Calculated properties

| Formula | Symmetry | System | Functional | Remark | Result |
|---|---|---|---|---|---|
| tetragonal PbO | - | +3% (110) biaxial strain, out-of-plane dimension fixed | LDA | - | ΔE vs. the undeformed cell 9.789 meV per atom; mean in-plane stress σ<sub>∥</sub> (positive = tensile) 2.503 GPa |
| Ba<sub>2</sub>GaSbO<sub>6</sub> | Fm-3m | - | TPSS | doubtful | hole effective mass (harmonic mean over directions) 0.988 m0 |